a single Ni adatom on two layers of pseudomorphic Ni on Cu(111) by GGA-PBEsol (remark: the added element's arrangement is assumed) → nearest-neighbor Ni distance at the lowest-energy site 2.25 angstrom, perpendicular height over the clean surface's highest atom, in the most favorable site 1.65 angstrom, Bader charge at the lowest-energy site 0.07 e, Hirshfeld spin moment (absolute value) of the adsorbed atom at its global-minimum adsorption site 0.89 Bohr magnetons, hcp−fcc hollow-site energy difference -0.012 eV
C/Ni(111) (single adatom) by RPBE → distance to the closest Ni atom at the transition state for the easiest surface hop 1.73 angstrom, transition-state height above the clean surface's topmost atom, for the lowest-barrier hop 0.82 angstrom, Bader charge at the transition state of the lowest-barrier hop -0.63 e, size of the adatom's Hirshfeld spin moment at the activated state of the easiest hop 0.03 Bohr magnetons